Computed values

* Na3La(BO3)2 [P21/c, #14]: HSE06 calculated energy band gap 5.44 eV
* half-Heusler HfIrSb: r2SCAN calculated energy band gap 1.32 eV
* NiMn2GaO6 [P1, #1]: r²SCANh calculated energy band gap 0.77 eV
* RbPbNb3MoO12 [R3m]: G0W0 with spin-orbit coupling calculated energy band gap 3.68 eV
* CaMg18BeSe19S [P3m1, #156]: HSE06 calculated energy band gap 1.09 eV
* K2NaInBi2 [Ibam, #72]: HSE06 (remark: without spin-orbit coupling) calculated energy band gap 0.64 eV
* TbNiAl2 [Cmcm, #63]: PBEsol (remark: 4f levels left out) calculated energy band gap 0.00 eV
* Li3ScTa2Ir3Ga2As [Imm2, #44]: HSE06 calculated energy band gap 1.60 eV
* hafnium titanate (HfTiO4) [P2/c, #13]: G0W0 with spin-orbit coupling calculated energy band gap 5.18 eV [measured: HfTiO4 (orthorhombic, Pbcn): optical gap = 3.42 eV (film, annealed, indirect allowed transition, XPS Hf:Ti 0.38:0.62, optical absorption)]
* CaBiSiS4 [P4/nnc, #126]: r2SCAN calculated energy band gap 2.60 eV
* Cs4In4O7 [C2, #5]: DD-r²SCANH with spin-orbit coupling calculated energy band gap 3.71 eV
* Mn3Fe2 [P4132, #213]: r2SCAN calculated energy band gap 0.00 eV